{"formula": "free-standing (011) slab of polar orthorhombic (Pca21) HfO₂ with 8 cation layers", "case": "polar axis c, 1×2 cell, with 3 × (OH⁻ added on the positive face and H⁺ added on the negative face) per 74 Å² cell", "xc": "one-shot HSE06 on r²SCAN+rVV10 orbitals and geometries", "remark": "not checked against measurements; it may have no barrier to the lower form; sensitive to the arrangement of H; only metastable; the k-mesh can miss a band edge", "electron affinity (EA) based on the bulk conduction band edge, on the face with positive polarisation charge [eV]": 1.38, "electron affinity of the P− face measured from the bulk E_C [eV]": 1.22}